DFT results

Crystal; Symmetry; Functional; Result
Y6RuI10; P-1; r²SCAN+rVV10; mean electron mass 7.30 electron masses
monoclinic B2TeO5; C2/c; r²SCAN+rVV10; "electrons per atom (filled shells, B 2p) 1.1; band centre from the valence band top (filled shells, B 2p) -4.81 eV; electrons per atom (filled shells, Te 5s) 1.5; band centre from the valence band top (filled shells, Te 5s) -8.22 eV; electrons per atom (filled shells, Te 5p) 1.8; band centre from the valence band top (filled shells, Te 5p) -4.58 eV"
monoclinic Mn2GaN; C2/m; DFT (r2SCAN); "electrons per atom (filled shells, Mn 3d) 5.5; band centre from the Fermi level (filled shells, Mn 3d) -3.19 eV; electrons per atom (filled shells, Ga 4s) 1.2; band centre from the Fermi level (filled shells, Ga 4s) -6.64 eV; electrons per atom (filled shells, Ga 4p) 2.4; band centre from the Fermi level (filled shells, Ga 4p) -3.85 eV"
MgZr2Nb; P4/mmm; DFT (r2SCAN); "nearest neighbours (Zr–Nb) 2.95 Å; nearest neighbours (Mg–Zr) 3.12 Å"
orthorhombic Mg3Cu; Pnma; DFT (r2SCAN); nearest neighbours (Mg–Cu) 2.65 Å
monoclinic Ta4NbIn; C2/m; DFT (r2SCAN); "interband ε2 (0.5 eV) 79; interband ε2 (0.75 eV) 56; interband ε2 (1 eV) 46; interband ε2 (1.25 eV) 38; interband ε2 (1.5 eV) 34; interband ε2 (2 eV) 25"
tetragonal V4FeRu; P4/mmm; DFT (r2SCAN); "mean Bader charge (V) 0.53 e; mean Bader charge (Fe) -0.86 e; mean Bader charge (Ru) -1.27 e"
YTi(PO4)2; C2; r²SCAN+U; "field gradient Vzz (P) 1.12 ×10²¹ V/m²; field gradient's asymmetry (P) 0.86"
cubic Tl4SrU3O12; Im-3m; r²SCAN shifted to the HSE06 gap; "refractive index at long wavelengths 2.23; electronic permittivity 4.96; refractive index at 589 nm 2.31; Abbe number 19; onset of direct absorption at 1 per μm 3.59 eV; theoretical onset above band gap 0.33 eV"
TlBiP2S6; P21; DFT (r2SCAN); "gap slope with pressure -152 meV/GPa; theoretical gap slope with log volume 2.64 eV; theoretical least direct gap slope with log volume 3.13 eV; hydrostatic bulk modulus 17.3 GPa"
rhombohedral CsRhF6; R-3; DFT (r2SCAN); "electron mass (in the ab plane) 34 m_e; electron mass (along c) 36 m_e"
triclinic C13H17NO2Se; P-1; r²SCAN+rVV10; energy of formation -0.18 eV per atom
LaIrPtAl2; P4/nmm; DFT (r2SCAN); "nearest neighbours (Ir–Al) 2.48 Å; nearest neighbours (Pt–Al) 2.54 Å; nearest neighbours (La–Ir) 3.25 Å"
triclinic C28H20Cl2F10P2Pt; P-1; r²SCAN+rVV10; "electrons per atom (filled shells, H 1s) 0.7; band centre from the valence band top (filled shells, H 1s) -5.78 eV; electrons per atom (filled shells, Cl 3p) 5.5; band centre from the valence band top (filled shells, Cl 3p) -2.00 eV; electrons per atom (filled shells, F 2p) 5.1; band centre from the valence band top (filled shells, F 2p) -6.69 eV"
monoclinic Cu2HfS3; C2/m; DFT (r2SCAN); "mean Bader charge (Cu) 0.46 e; mean Bader charge (Hf) 2.14 e; mean Bader charge (S) -1.02 e"
triclinic C4H9NOS2; P-1; r²SCAN+rVV10; "mean Bader charge (C) 0.08 e; mean Bader charge (H) 0.13 e; mean Bader charge (O) -0.82 e; mean Bader charge (N) -0.59 e; mean Bader charge (S) -0.03 e"